Computed values

[WC] Bi4 Ni1 Pd1 Pt2 (space group P2/m) (remark: doubtful: it includes the strain energy of another functional's geometry): energy of mixing from NiPtBi2 and PdPtBi2 in the P-3m1 structure = 8.906 meV/atom